Simulation summary

According to HSE06, GaAl2BC3 [P63/mmc] has a calculated energy gap of 2.16 eV.
According to r2SCAN+rVV10, Pr₃₂RuBi₁₅Sb₁₅Te [Pm-3m] has a volume of 33.6 Å³ per atom.
At the HSEsol level, PdSc₂₄Te₁₁S₂₄ [Pmmm] shows a formation energy of -1.87 eV/atom.
At the r2SCANh level, ScAuPb [F-43m] shows a calculated smallest valence-to-conduction band separation at the same k-point of 0.72 eV, a ρ_calc of 10.59 g/cm³ and an energy relative to competing phases of -63 meV per atom.
At the r2SCAN level, NaHf₂SnB₃ [P-3m1] shows a volume of 14.9 Å³ per atom.
According to RPBE, ScCoSi(11-21) surface [P-62m] has a RPBE adsorption energy of N of -1.19 eV.
At the r2SCAN level, TaRuTe2 [P2/c] shows a volume of 25.5 Å³ per atom.
According to PBEsol, Hf₂Zr₅B₄N₄ [R-3m] has a volume of 11.8 Å³ per atom.
At the r2SCAN level, Ba₃LaBC₂₅F₅ [R3] shows an equilibrium crystal shape (ECS) elongation of 1, a flatness of the minimum-surface-energy crystal shape of 8.44, a percentage of total facet area from the dominant form in the equilibrium morphology of 74 %, a weighted surface energy of the Wulff shape of 0.60 J m-2 and a sphericity Ψ of the equilibrium particle shape of 0.49.
According to r2SCAN, BaCa₃Cu₄N₄ [P-42m] has a bulk elastic modulus of 94 GPa.
According to r2SCAN+rVV10, NaSrCu₂ScTiS₆ [P2₁] has a volume of 18.8 Å³ per atom.
At the HSE06 level, K₈Zn₈Mo₁₂O₄₇(O₂) [P1] shows a calculated smallest valence-to-conduction band separation at the same k-point of 4.78 eV and a calculated energy gap including spin-orbit interaction of 4.78 eV.
At the r2SCAN level, Sr₁₂GdBi₁₀Cu₁₂ScS₃₆ [Pm] shows a formation energy of -1.19 eV/atom.
At the optB86b-vdW level, Ga₃IO₈ [Cmmm] shows a volume of 10.6 Å³ per atom.
According to r2SCAN, ZrCo₂Si₂ [Pbcm] has a net spin moment of 0.16 Bohr magnetons per atom.
At the r2SCAN+rVV10 level, Rb₂LuScO₄ [Pmma] shows a ρ_calc of 6.18 g/cm³, an energy relative to competing phases of 10 meV per atom and a cohesion energy of 5.71 eV/atom.